Computed values

r2SCAN with semicore states predicts that an O atom (bonded to 1 In and 2 Ga at 1.89 to 2.14 Å) in a-InGaZnO4 obtained at a quenching rate of 270 K ps⁻¹ (pristine structure from quench run 6) (remark: such values missed their lab check; a learned potential made the glass) has a ¹⁷O quadrupole coupling constant (C_Q) of 5.36 MHz.